DFT results

When an orthorhombic SnHfS$_4$(110) slab (Imma, #74) (5.2 Å film) is calculated with GLLB-SC, the theoretical energy gap is 2.54 eV.